First-principles data

Within transition-state theory on HSE06-D3(BJ)//r2SCAN+rVV10, TiCl4 adsorbed on a full inhibitor layer of acetic acid (bound by AcOH + OH* → C2H3O2* + H2O; 4.1 per nm²), less one molecule per cell, on a-TiO2 (4.1 OH/nm²) (1.46 nm² cell) (remark: not checked against measurements; one patch of a glass that a learned potential made; with estimated vibrations) is found to have an Arrhenius Ea for molecular desorption at 250 °C of 0.97 eV, a base-10 logarithm of the rate constant for desorption of the intact molecule in s⁻¹ at 150 °C of 6.0, a base-10 logarithm of the rate constant for desorption of the intact molecule in s⁻¹ at 250 °C of 8.2 and a base-10 logarithm of the rate constant for desorption of the intact molecule in s⁻¹ at 350 °C of 9.7. Zr-substituted rutile TiO2 (3 Zr_Ti per 8-f.u. cell) (one quasi-random cell, stress-free, space group Cm, the ideal rutile cell's axes a ≤ b) was studied in DFT (PBEsol) (remark: not checked against measurements; undoped rutile TiO2 comes out much too soft; includes local shifts around the defects), where its avg. Ti polar shift ∥ a equals 0.007 Å, its average polar displacement of Ti along b equals 0.105 Å and its c component of the average Ti polar displacement equals 0.000 Å. Within detailed balance with unit sticking on RPBE//rev-vdW-DF2, BH3(ads) on Rh(111) (remark: the same calculation in rev-vdW-DF2 missed its lab check on binding energies) is found to have a lg(k_des/s⁻¹) at T = 200 °C of -5.2, a lg(k_des/s⁻¹) at T = 300 °C of -1.3 and a lg(k_des/s⁻¹) at T = 400 °C of 1.3. Within optB88-vdW//rev-vdW-DF2, MoOF2(ads) on Mo(110) (remark: the same calculation in rev-vdW-DF2 missed its lab check; some starts fell apart, so it may be short-lived) is found to have an adsorption energy E_ads (negative = bound) of -4.44 eV and a formation energy referenced to solid Mo and gas-phase HF, H2O and H2 of -3.35 eV. The nearest metal to an H on metal at interstitial H (charge -1) in low-density a-InGaZnO4 (ρ = 5.53 g/cm³) was studied in LAK on r2SCAN geometries (remark: such values missed their lab check; a learned potential made the glass; most sites include a lasting rearrangement of the glass; most sites probably have a lower form), where its mean absolute ⁷¹Ga quadrupolar coupling constant C_Q over 7 sites where that atom is Ga equals 21.2 MHz, its minimum absolute ⁷¹Ga quadrupolar coupling constant C_Q among 7 sites where that atom is Ga equals 7.5 MHz, its largest absolute ⁷¹Ga NQCC (C_Q) across 7 sites where that atom is Ga equals 34.0 MHz, its standard deviation (1σ) of the magnitude of the ⁷¹Ga quadrupolar coupling constant C_Q over 7 sites where that atom is Ga equals 9.3 MHz, its size of the quadrupole coupling C_Q of ⁷¹Ga (mean over the 3 sites where it's bonded to 3 O and 1 H) equals 29.5 MHz and its size of the quadrupole coupling C_Q of ⁷¹Ga (mean over the 4 sites where it's bonded to 4 O and 1 H) equals 14.9 MHz. Within r2SCAN with HSE06 band edges, aluminum at an interstitial site in α-N4Si3 (space group P31c, no. 159) (remark: a lower state may be missing; the host's gap may be too narrow) is found to have a (2-/3-) defect level above the top of the valence band of 5.02 eV and a (2-/3-) defect level below the bottom of the conduction band of 1.11 eV. The reaction Ni* + 2 Cl* + 2 CF3COOH(g) → Ni vacancy + Ni(CF3COO)2(g) + 2 HCl(g) at a top Ni atom (originally bonded to 5 Cl) on NiCl2(10-14) slab (1.44 nm² cell) was studied in RPBE//r2SCAN+rVV10 (remark: r2SCAN+rVV10 missed its lab check on which materials etch; another spin state is close in energy), where its overall reaction energy per removed atom equals 2.19 eV. Within r2SCAN+rVV10, BMe3 adsorbed on bare cubic TaN(100), distorted (coverage 0.65 per nm², intact) (remark: the thin slab distorts; the surface is metastable, as it has a lower form) is found to have a surface deformation energy of 0.14 eV, a distortion energy of the adsorbate, E_dist,ads of 1.33 eV, an interaction energy of adsorbate and substrate frozen in their adsorbed geometries of -2.92 eV and an adsorption energy contribution from nonlocal vdW correlation of -0.46 eV. Within harmonic transition-state theory on r2SCAN+rVV10//rev-vdW-DF2, dissociation of adsorbed SiH2Cl2 into SiH2Cl* and Cl* on Si-terminated t-WSi2(112) (tetragonal) (remark: the same calculation in rev-vdW-DF2 missed its lab check on barriers) is found to have a log10 kf(200 °C) in s⁻¹ of 6.0, a log10 kf(300 °C) in s⁻¹ of 7.0, a log10 kf(400 °C) in s⁻¹ of 7.8, a common logarithm of the rate constant of the back reaction in s⁻¹ per site, at 300 °C and unit coverages of -5.2 and a log10 of the reactive sticking coefficient at 300 °C of -5.6. Within r2SCAN+rVV10, a surface Si atom (bonded to 3 Co and Si, and to N of the adsorbate; level with the adsorbate-free surface's top heavy atom; one of 2 alike) beside intact adsorbed SiMe2(NMe2)2 on pristine CoSi2(111) terminated by a complete Si–Co–Si triple layer (coverage 0.91 per nm²) is found to have a minimum Si–Co bond length of 2.28 Å, a Si-Co bond length (max) of 2.29 Å, a r(Si-Si) of 2.56 Å and a r(Si_surf–N_ads) of 2.11 Å. monoclinic (P21/c) ZrO2 with Sr on 3.12% of the cation sites and compensating vacancies on 1.56% of the O sites (clamped to the polar phase's (001) plane at +2% biaxial strain, in its own lowest orientation, one quasi-random Zr31SrO63 cell) was studied in DFT-LDA (remark: not checked against measurements), where its smallest pseudocubic lattice constant equals 5.122 Å, its length of the middle pseudocubic axis equals 5.124 Å and its largest pseudocubic lattice parameter equals 5.327 Å. gaseous CrO2F (name: fluorodioxochromium) was studied in ωB97M-V without VV10//ωB97X-D3(BJ) (remark: not checked against measurements), where its α_iso (static, electronic) equals 5.35 Å3. Within r2SCAN+rVV10, a surface Si atom (bonded to O and 3 N; 3.4 Å below the surface's top heavy atom; one of 3 alike) of amorphous Si2N2O with 1.7 NH2, 3.4 OH and 3.4 NH per nm² (remark: one small patch, and a learned potential made the glass; the surface is metastable, as it has a lower form) is found to have a Si–O bond length of 1.68 Å, a minimum Si–N bond length of 1.69 Å and a Si-N bond length (max) of 1.74 Å. Within DFT (PBEsol), perovskite SrTiO3 with 3 Ti replaced by Zr in a supercell of 8 formula units (one quasi-random cell, stress-free, space group P1, pseudocubic axes a ≤ b ≤ c, single domain at 0 K and fixed strain) (remark: the same calculation in r2SCAN+rVV10 missed its lab check; seems to include a switch that may be irreversible; the cell is polar, so this may be a frozen ferroelectric's response; omits the quantum motion that keeps real SrTiO3 non-polar) is found to have an effective k value along c over ±1 MV/cm of 135, an electric polarisation induced by a 1 MV/cm field in the less polarisable sense of the c axis of 5.68 μC/cm2, a capacitive energy density on charging to 1 MV/cm along +c or −c, whichever is dielectrically stiffer of 2.79 J/cm³, a dielectric polarization induced by a c-axis bias of 1 MV/cm of the softer polarity of 18.09 μC/cm2 and a capacitive energy density at a c-axis field of 1 MV/cm (dielectrically softer polarity) of 6.28 J/cm³. the surface reaction cyclo[CH(SiI3)CHCHCHCH](ads) → cyclo[CH(SiI2)CHCHCHCH](ads) + I(ads) on CoSi(100) with mixed Co/Si termination was studied in harmonic transition-state theory on r2SCAN+rVV10//rev-vdW-DF2 (remark: the same calculation in rev-vdW-DF2 missed its lab check on barriers; the barrier may be too low, as DFT didn't follow the whole path; the slab's lower magnetic state isn't used), where its log10 kf(200 °C) in s⁻¹ equals 9.1, its log10 kf(300 °C) in s⁻¹ equals 9.7, its log10 kf(400 °C) in s⁻¹ equals 10.2 and its log10 of the reactive sticking coefficient at 300 °C equals 0.0. An O atom (bonded to 2 In and 1 Ga; 3.19 Å from the defect) at an O vacancy holding two H (charge +2; as one H on metal and a hydroxyl; the missing O was bonded to 2 In, 1 Ga and 1 Zn; nearest metals In at 1.6 Å, Ga at 2.4 Å, In at 2.5 Å, Zn at 2.8 Å and In at 3.7 Å) in amorphous oxide with a metal composition of In:Ga:Zn = 4:1:1 was studied in HSE06 on r2SCAN geometries (remark: such values missed their lab check; a learned potential made the glass), where its C_Q(¹⁷O) equals 5.31 MHz. Ba:ZrO2 in the antipolar Pbca phase, 3.12 cation% Ba, with compensating V_O on 1.56% of O sites (clamped to the polar phase's (111) plane at 0% biaxial strain, in its own lowest orientation, one quasi-random Zr31BaO63 cell) was studied in r2SCAN+rVV10, where its cell volume per cation equals 34.17 Å3 and its mean in-plane stress (tensile positive) equals 1.3 GPa. Within ωB97M-V without VV10//ωB97X-D3(BJ), gaseous LaMe2(OH) (name: hydroxodimethyllanthanum) (remark: not checked against measurements) is found to have an α_iso (static, electronic) of 12.3 Å3. Within HSE06-D3(BJ)//r2SCAN+rVV10, the etch step (*Si)3Si• + Cl2(g) → (*Si)3SiCl + Cl(g) (the dangling bond taking Cl from Cl2) on H-covered Si(111) with one adatom bound to each topmost Si (1.15 nm² cell) (remark: not checked against measurements; other bonds change too) is found to have a desorption energy E_des of the volatile product of 1.55 eV. Within LC-ωPBE-D3(BJ)/SMD//B3LYP-D4, HF-mediated Si–O bond scission in the SiO2 model cluster Si(OSiH3)F2-OSiH3 in water (1 further explicit water, etchant at 1 mol/L, associative path) (remark: this method missed its lab check; in ωB97M-V/SMD it lies below a neighboring minimum, so is no barrier from that side) is found to have a Gibbs free energy of the first transition state (Si-F bond formation and H transfer) relative to the separated reactants at 25 °C of 50.0 kJ/mol. The reaction AsH3(g) → AsH2* + H* (dissociative adsorption) at the two atoms of one dimer (bare Si and bare Si) on clean Si(001)-(2×1) with a single substitutional C in the top layer, at the nearest equivalent site not directly bonded to the reaction site (2.36 nm² cell) was studied in transition-state theory on rev-vdW-DF2//r2SCAN+rVV10 (remark: r2SCAN+rVV10 missed its lab check on barriers), where its common logarithm of the barrier-crossing frequency per free site, in s⁻¹, from the gas at 1 Torr and 400 °C equals 4.0, its common logarithm of the barrier-crossing frequency per free site, in s⁻¹, from the gas at 1 Torr and 600 °C equals 3.7, its common logarithm of the barrier-crossing frequency per free site, in s⁻¹, from the gas at 1 Torr and 800 °C equals 3.5, its common logarithm of the barrier-crossing frequency per free site, in s⁻¹, from the gas at 1 Torr and 1000 °C equals 3.4, its log10 of the surface reaction rate constant in s⁻¹, starting from the adsorbed state, at 400 °C equals 8.9 and its log10 of the surface reaction rate constant in s⁻¹, starting from the adsorbed state, at 600 °C equals 9.8. Within RPBE, orthorhombic intermetallic Al2NiSc (space group Cmcm, no. 63) (remark: not checked against measurements) is found to have a ρ₀λ product along a (constant mean free path approximation) of 11.9 ×10⁻¹⁶ Ω m², a resistivity–mean free path product for transport along b, constant-λ approximation of 17.0 ×10⁻¹⁶ Ω m², a ρλ along the c axis at constant λ of 24.4 ×10⁻¹⁶ Ω m² and an orientation-averaged ρ₀λ figure of merit in the constant-mean-free-path approximation of 16.3 ×10⁻¹⁶ Ω m². Within r2SCAN+rVV10, wurtzite Al0.67Sc0.33N alloyed with Lu at 8.33% of the cation sites (stress-free, one quasi-random Al28Sc16Lu4N48 cell, uniform polarization reversal through the layered hexagonal structure) is found to have a volume per cation at the transition state of 22.88 Å3, a c/a at the transition state of 1.272 and a calculated E_gap (at the transition state) of 1.68 eV. Within DD-PBE0, fluorine substituting for oxygen in amorphous indium zinc oxide with In:Zn = 1:1 (at an O site originally bonded to In at 2.10 Å, In at 2.14 Å, In at 2.17 Å, In at 2.18 Å, Fermi level at the conduction band minimum, against ½F2 and ½O2) (remark: a learned potential made the glass; not checked against measurements; one site in one model) is found to have a defect formation energy, q = +1 of -0.78 eV and a defect formation energy, q = -1 of 1.11 eV. Within harmonic transition-state theory on r2SCAN+rVV10//rev-vdW-DF2, the reaction AlH(Cp)* → Al(Cp)* + H* on Al-terminated RuAl(100) (remark: the same calculation in rev-vdW-DF2 missed its lab check on barriers) is found to have a log10 kf(200 °C) in s⁻¹ of 4.2, a log10 kf(300 °C) in s⁻¹ of 5.8, a log10 kf(400 °C) in s⁻¹ of 7.0 and a common logarithm of the rate constant of the back reaction in s⁻¹ per site, at 300 °C and unit coverages of 12.7. Within r2SCAN-D4/SMD//B3LYP-D4 with 12 explicit outer waters, the aqueous equilibrium [SiO(OH)3]⁻ + C3H6O3 ⇌ [Si(C3H4O3)(OH)3]⁻ + H2O (ligand, in any protonation state: L-lactate) (remark: not checked against measurements, and ωB97M-V/SMD's mean absolute error on binding constants is 1.8 log units) is found to have a decadic logarithm of Keq at 25 °C of 3.9. H2PO4⁻-induced splitting of Si(OH)3-OSi(OH)3 (SiO2 model cluster) at its Si–O bond under aqueous conditions (3 further explicit waters, etchant at 1 mol/L, associative path) was studied in ωB97M-V/SMD//B3LYP-D4 (remark: this method missed its lab check), where its gas-phase ΔEel part of the activation Gibbs energy at 25 °C equals 41.4 kJ/mol, its continuum solvation correction ΔΔG_solv to the free-energy barrier at 25 °C equals 24.1 kJ/mol, its zero-point energy contribution to the Gibbs free energy of activation at 25 °C equals -5.0 kJ/mol, its thermal enthalpy contribution to the Gibbs free energy of activation at 25 °C equals -4.1 kJ/mol and its −TΔS‡ at 25 °C equals 9.5 kJ/mol. NiPdP (space group P-62m) (r2SCAN structure) was studied in DFT (r2SCAN), where its ⟨vF⟩ equals 3.95 ×10⁵ m/s. Within RPBE//rev-vdW-DF2, an adlayer of P atoms on Mo/Si-terminated t-MoSi2(110) (1.25 nm² cell) (remark: not checked against measurements) is found to have an integral formation energy per adsorbate at 14.4 nm⁻², PH3(g)/H2(g) references of -0.16 eV and an integral formation energy per adsorbate at 15.2 nm⁻², PH3(g)/H2(g) references of -0.10 eV. A free-standing 1.46 nm diameter [110] nanowire of NiAl (space group Pm-3m) (58 atoms per repeat, as Al29Ni29) was studied in RPBE on rescaled r2SCAN geometries (remark: not checked against measurements), where its energy per atom relative to the bulk crystal at 0 K equals 0.390 eV/atom and its excess energy per unit nominal surface area at 0 K equals 1.88 J/m^2. The reaction O-[C3H9Si]* + Mo(NtBu)2(NMe2)2 → O-Mo(NtBu)2(NMe2)* + [C3H9Si]NMe2 (Mo(NtBu)2(NMe2)2 = bis(tert-butylimido)bis(dimethylamido)molybdenum) at a full inhibitor layer of (dimethylamino)trimethylsilane (bound by SiMe3(NMe2) + H* → SiC3H9* + C2H7N; 2.8 per nm²) on amorphous SiO2 with 4.1 OH per nm² (1.45 nm² cell) was studied in optB88-vdW//r2SCAN+rVV10 (remark: not checked against measurements; from a constrained structure, not a true saddle; one patch of a glass that a learned potential made; the slab has a lower form), where its TS energy relative to separated reactants equals 1.47 eV and its activation barrier relative to the adsorbed state equals 2.48 eV. Within B3LYP-D4/C-PCM, the aqueous cleavage of the Hf-N bond of Hf(OH)3-NH2 (a cluster model of the oxidised surface of a nitride of Hf) by OH⁻ (3 further explicit waters, etchant at 1 mol/L, hydrolysis) (remark: this method missed its lab check; the metal has fewer neighbors than in many solids, so may react far more easily than its film; the metal may hold too few waters; ωB97M-V's barriers on metals are below measured ones) is found to have an increase in Gibbs energy at 25 °C across the pair of points setting the barrier in ωB97M-V of 42.5 kJ/mol.